Simulation summary

splitting of surface-bound N2H4 into 2 surface-bound NH2 fragments on molybdenum(110) with a pre-existing chlorine coverage of 5.3 atoms per nm², surface cell area 1.12 nm²
functional: rev-vdW-DF2
remark: the layer rearranges into a higher form than its reference, and a lower one may exist
N–N separation in the transition state of the bond undergoing scission: 1.80 Å
magnitude of the TS imaginary frequency with the slab atoms held fixed: 545 1/cm
net Bader charge on the adsorbate in the activated complex: -0.16 e
ZPE correction to the forward barrier: -0.11 eV

reaction N2O* → NO* + N* on Rh(111) precovered with 1.3 hfac per nm², 1.57 nm² cell, hfac: hexafluoroacetylacetonate
functional: rev-vdW-DF2
N–N separation in the transition state of the bond undergoing scission: 1.60 Å
magnitude of the TS imaginary frequency with the slab atoms held fixed: 333 1/cm
net Bader charge on the adsorbate in the activated complex: -0.89 e
ZPE correction to the forward barrier: -0.04 eV